[r2SCAN on r2SCAN+rVV10 geometries] amorphous sp²-bonded BN, one NH3 molecule, at one cell's lowest site, centred 2.03 Å from the nearest atom of the undisturbed glass, closest contact N to B 1.53 Å (remark: not checked against measurements; the glass is a bond-switching model; bonds of the glass change; for the intact gas, which may also react with the glass): binding energy of the dissolved species in the host (free gas as zero, negative if bound) = -2.61 eV
[rev-vdW-DF2 on r2SCAN+rVV10 geometries] amorphous hydrogenated silicon nitride (SiN:H) with 20 atomic percent hydrogen (simulation cell Si44N62H26), one Ne atom, lowest-energy interstitial site of one cell, centre 2.94 Å from the nearest pristine host atom, shortest contact with the host Ne···H 2.94 Å (remark: not checked against measurements; the glass is a bond-switching model): binding energy of the dissolved species in the host (free gas as zero, negative if bound) = -0.12 eV
[HSE06 on r2SCAN geometries] an extra Bi atom in amorphous SiO2, charge +3, Fermi level at mid-gap, mean over cells' lowest sites (remark: not checked against measurements; a learned potential made the glass): incorporation energy relative to an isolated Bi atom = 4.02 eV
[DFT (r2SCAN)] Ru in P63/mmc, interstitial H, most stable site, H next to 6 Ru, H taken from H2 gas: E_sol (no ZPE) = 0.30 eV, ZPE-corrected solution energy = 0.34 eV
[r2SCAN+rVV10 on r2SCAN geometries] a-SiOₓ with x = 1.5 and one extra Li atom, charge state +1, EF at midgap, averaged over the lowest-energy site of each cell (remark: not checked against measurements; the glass is a bond-switching model): dissolution energy relative to bulk Li = -1.06 eV, incorporation energy relative to an isolated Li atom = -2.68 eV
[rev-vdW-DF2 on r2SCAN+rVV10 geometries] amorphous SiO2 of low density, one HCl molecule, at one cell's lowest site, centred 3.28 Å from the nearest atom of the undisturbed glass, closest contact H to O 2.03 Å (remark: not checked against measurements; the glass is a bond-switching model): binding energy of the dissolved species in the host (free gas as zero, negative if bound) = -0.37 eV
[r2SCAN+rVV10] Si4O5N2 (amorphous), one CO molecule, lowest-energy interstitial site of one cell, centre 3.04 Å from the nearest pristine host atom, shortest contact with the host C···O 2.93 Å (remark: not checked against measurements; a learned potential made the glass; for the intact gas, which may also react with the glass; a lower site may be missing): binding energy of the dissolved species in the host (free gas as zero, negative if bound) = -0.30 eV, zero-point energy (ZPE) contribution to the energy of solution = 0.03 eV
[PBEsol on r2SCAN geometries] an extra Cd atom in hydrogenated amorphous silicon nitride (SiN:H) with 20% H, charge +1, Fermi level at mid-gap, mean over cells' lowest sites (remark: not checked against measurements; the glass is a bond-switching model; the guest binds to a flaw of the glass in some cells): dissolution energy relative to bulk Cd = 2.06 eV, incorporation energy relative to an isolated Cd atom = 0.87 eV
[RPBE on r2SCAN geometries] TiSi2 in Fddd, Mo on Ti's site (remark: not checked against measurements): E_sol(Mo), μ_Mo = E_bulk(Mo), μ_Ti = E_bulk(Ti) = 0.12 eV
[PBEsol on r2SCAN geometries] elemental rhodium in #225, aluminum at a substitutional site (Al_Rh) (remark: not checked against measurements): dissolution energy of Al, referenced to bulk Al = -1.81 eV
[PBEsol on r2SCAN geometries] tantalum diboride in #191, cobalt at the boron position (Co_B) (remark: not checked against measurements): E_sol(Co), μ_Co = E_bulk(Co), μ_B = E_bulk(B) = -0.55 eV
[RPBE on r2SCAN geometries] nickel monoaluminide in #221, magnesium at the nickel position (Mg_Ni) (remark: not checked against measurements): E_sol(Mg), μ_Mg = E_bulk(Mg), μ_Ni = E_bulk(Ni) = 2.00 eV
[DFT (r2SCAN)] Ta4N3 in I4/mmm, interstitial Ru, an ordered alloy (remark: not checked against measurements): dissolution energy of Ru, referenced to bulk Ru = 6.05 eV
[PBEsol on r2SCAN geometries] Mo_i in amorphous Al2O3, charge state +1, EF at midgap, averaged over the lowest-energy site of each cell (remark: not checked against measurements; a learned potential made the glass; the glass settled further in some cells; this method may prefer other sites): dissolution energy relative to bulk Mo = 4.04 eV, incorporation energy relative to an isolated Mo atom = -3.08 eV
[DFT (r2SCAN)] interstitial Rb atom in OSG (SiCOH) with two methyl groups per three Si atoms, charge state +1, EF at midgap, averaged over the lowest-energy site of each cell (remark: not checked against measurements; the glass is a bond-switching model): dissolution energy relative to bulk Rb = -2.07 eV, incorporation energy relative to an isolated Rb atom = -2.81 eV
[PBEsol on r2SCAN geometries] dititanium nitride in #136, manganese at the titanium position (Mn_Ti), element-rich limits at μi = μi(pure element) or where a vacancy formation energy reaches zero, other compounds neglected (remark: not checked against measurements): heat of solution of bulk manganese at the Ti-rich limit = 1.78 eV, heat of solution of bulk manganese at the N-rich limit = -0.43 eV
[PBEsol on r2SCAN geometries] tungsten mononitride in #221, copper at the tungsten position (Cu_W) (remark: not checked against measurements): E_sol(Cu), μ_Cu = E_bulk(Cu), μ_W = E_bulk(W) = 3.21 eV
[DFT (r2SCAN)] an extra Ti atom in amorphous Ta50Si20N30, relaxed from the largest voids, mean over sites (remark: not checked against measurements; a learned potential made the glass): dissolution energy relative to bulk Ti = -1.13 eV
[optB86b-vdW on r2SCAN geometries] niobium subnitride in #162, cobalt at the nitrogen position (Co_N), lowest of the nonequivalent sites, elemental-reference or zero-vacancy-energy bounds for the rich limits, equilibrium with other compounds disregarded (remark: not checked against measurements): heat of solution of bulk cobalt at the Nb-rich limit = 2.42 eV, heat of solution of bulk cobalt at the N-rich limit = 5.57 eV
[DFT (r2SCAN)] Mo in Im-3m, Ag on Mo's site (remark: not checked against measurements): dissolution energy of Ag, referenced to bulk Ag = 2.06 eV
[rev-vdW-DF2 on r2SCAN+rVV10 geometries] amorphous TiO2, one H2 molecule, at one cell's lowest site, centred 2.49 Å from the nearest atom of the undisturbed glass, closest contact H to O 2.33 Å (remark: not checked against measurements; a learned potential made the glass): binding energy of the dissolved species in the host (free gas as zero, negative if bound) = 0.09 eV
[r2SCAN on r2SCAN+rVV10 geometries] SiBCN glass (H atomic fraction 8%, model stoichiometry Si28B24N54C8H10), one HF molecule, lowest-energy interstitial site of one cell, centre 1.91 Å from the nearest pristine host atom, shortest contact with the host H···N 1.51 Å (remark: not checked against measurements; the glass is a bond-switching model; for the intact gas, which may also react with the glass): binding energy of the dissolved species in the host (free gas as zero, negative if bound) = -0.63 eV
[optB86b-vdW on r2SCAN geometries] tantalum heminitride in #162, silicon at the tantalum position (Si_Ta) (remark: not checked against measurements): E_sol(Si), μ_Si = E_bulk(Si), μ_Ta = E_bulk(Ta) = 2.92 eV
[DFT (r2SCAN)] tantalum(IV) carbide in #225, germanium at the tantalum position (Ge_Ta), element-rich limits at μi = μi(pure element) or where a vacancy formation energy reaches zero, other compounds neglected (remark: not checked against measurements): heat of solution of bulk germanium at the Ta-rich limit = 3.97 eV, heat of solution of bulk germanium at the C-rich limit = 3.34 eV